formula	space group	system	expt.	method	remark	result
Li3La6ZnIn3Se16	No. 161	-	-	r2SCANh	-	net magnetic moment μ 0.00 Bohr magnetons per atom
chalcopyrite-type LiPN2	-	temperature: 300, mass of: Li, mass: 1.0	-	Boltzmann equation in the hybrid HSE06, with Li's mass set to 1	-	κC/(κP + κC) at T = 300 K (phonon BTE, HSE06, mass substitution on one element) 0.41 %; Γ_4ph/Γ_total of heat-carrying modes (300 K, BTE, HSE06, modified mass for one element) 1.3 %; Λ50% of κL accumulation (300 K, BTE, HSE06, one element's mass changed) 196.5 nm; lattice thermal conductivity along the a axis at 300 K from the Boltzmann transport equation using HSE06, with the mass of one element altered 114.90 W/mK; HSE06 phonon thermal conductivity in the b direction at 300 K from Boltzmann transport theory with one element's mass artificially altered 114.90 W/mK; c-axis lattice thermal conductivity κl at T = 300 K from Boltzmann transport with the HSE06 hybrid functional and a modified mass for one element 139.95 W/mK
SrZn2Sb2	Pnma	temperature: 300, carriers: electrons, doping: 19	-	DFT-r2SCAN	-	AMSET peak σS² along the most favourable axis divided by σS² along the least favourable axis at equal n-type doping and 300 K 3.6; maximum figure of merit zT under electron doping at 300 K using an assumed lattice thermal conductivity 0.46; conduction-band deformation potential 5.4 eV; electronic contribution to the dielectric constant as entered in AMSET 15.4
Na2Nd3Te2Se3	R3m	wavelength: 633, thickness: 10	-	DFT-r2SCAN	-	b* (yellowness/blueness) -5; C* 5; solar absorptivity of a planar surface 75 %; visible light transmittance of a film 10 nm thick 78 %; bandwidth of hyperbolic dispersion 0.46 eV; reflectance difference between polarizations at 633 nm 3 points
In4ON3	No. 215	-	-	r2SCAN+rVV10	-	spectral width of the transparent region above the lowest plasmon frequency 1.69 eV; bandwidth of hyperbolic dispersion 0.00 eV; C* 16; color coordinate L* 35; CIE a* -4; b* (yellowness/blueness) -15
TaMo2	No. 164	(21-30) face	-	DFT-r2SCAN	-	vacuum work function 4.35 eV
LaAlN2	No. 33	-	-	r2SCAN, of the electrons alone, at long wavelengths	-	n_max − n_min 0.140; real part of the refractive index 2.515
CsSr2LaNi8P8	No. 129	-	-	PBEsol, from the Fermi surface	-	mean plasma frequency 3.89 eV
Na2AuSb	No. 63	temperature: 600, bands: hse06, carriers: electrons, doping: 19	-	strained cells' levels (r2SCAN, without spin-orbit coupling)	-	conduction-band deformation potential 2.0 eV
HfZrCo2Sb2	No. 115	(101) face, non-spin-polarized	-	DFT-r2SCAN	may be polar	γ_surf 1.95 J m-2
ScIr3B	Pm-3m	-	-	DFT-r2SCAN	-	formation energy from the elements -0.70 eV per atom
TaNb5AlSn	No. 25	-	-	DFT-r2SCAN	-	volumetric mass density 9.10 g/cm³; energy relative to competing phases 50 meV per atom; cohesive energy 6.07 eV per atom; total density of states (TDOS) at EF 1.37 per eV per atom
Na2BaMo2O8	No. 15	-	-	DFT-r2SCAN	-	formation energy from the elements -2.42 eV per atom
Na2SrN6	No. 71	-	-	DFT-r2SCAN	-	majority-minus-minority spin polarisation of the current -10 %; smallest principal plasma frequency 1.98 eV; largest principal value of the plasma frequency tensor 3.31 eV; ρλ 24.2 10⁻¹⁶ Ω m²; ρ0λ along the optimal transport axis 16.0 10⁻¹⁶ Ω m²; worst-axis ρλ product 42.7 10⁻¹⁶ Ω m²
ErGa3	No. 221	-	-	DFT-r2SCAN	-	phonon-limited resistivity at 300 K along the most conductive direction (r2SCAN) 14.51 μΩ·cm; r2SCAN electrical resistivity anisotropy ratio (max/min) 1.00; ρph(77 K) from Ziman's formula with r2SCAN 2.76 μΩ·cm; r2SCAN relative temperature coefficient of the electron-phonon resistivity, d(ln ρ)/dT, at 300 K 0.349 % per K; Drude mean free time of electrons at 300 K from the r2SCAN functional 6.2 fs; plasma energy ħω_p (r2SCAN) 7.40 eV
Sc5HfN5	C2/m	-	-	DFT-r2SCAN	-	shear modulus G 146 GPa; Young's modulus of elasticity 350 GPa
SiO2	No. 19	-	SiO2 (α-quartz, P3121): band gap 8.9 eV	DFT-HSE06	-	calculated energy band gap 7.50 eV
PtRhTe3	No. 186	spin-orbit: if heavy	-	Eliashberg theory (on r2SCAN's linear response, with PBEsol's spin-orbit correction)	-	coherence length ξ of the defect-free superconductor from r2SCAN, with any correction for spin-orbit interaction 1314 nm; product λ⟨ω²⟩ of EPC constant and mean square phonon frequency in r2SCAN, with any SOC correction 70 meV²
half-Heusler HfPtGe	-	-	-	DFT-r2SCAN	-	incompressibility 164 GPa
LiMg4HgSi	P4/mmm	wavelength: 200, thickness: 10	-	r2SCAN, for the best-conducting or the mean polarisation	above a zero of ε1 at 1.32 eV that is too damped to count	Epl of the lowest plasmon mode (best-conducting or average polarization) 11.64 eV
GdAu3O6	No. 12	-	-	DFT-r2SCAN	the magnetic order is undecided	highest magnetic moment on any atom 6.86 μ_B; magnetic polarization J 0.57 T; ferromagnetic stabilization energy relative to the lowest competing magnetic order 0.0 meV per magnetic atom
Ba3GaBi3PF2	No. 28	-	-	r2SCAN+rVV10	-	net magnetic moment μ 0.00 Bohr magnetons per atom
NaCoPtO4	Imma	-	-	DFT-r2SCAN	-	average volume per atom 11.2 Å³ per atom
CdZnSe2	I-42d	temperature: 300	-	DFT-HSE06	-	maximum directional lattice thermal conductivity κ_lat at T = 300 K (BTE with HSE06 force constants) 6.77 W/mK; κL,avg (300 K, isotopically pure, BTE, HSE06) 6.77 W/mK; 4ph share of the total scattering rate of heat-carrying phonons at 300 K (HSE06 phonon BTE) 14.6 %; κ-weighted median phonon MFP (HSE06, BTE, 300 K) 159.6 nm; a-axis lattice thermal conductivity at 300 K (BTE, HSE06) 6.77 W/mK; b-axis lattice thermal conductivity at 300 K (HSE06, phonon BTE) 6.77 W/mK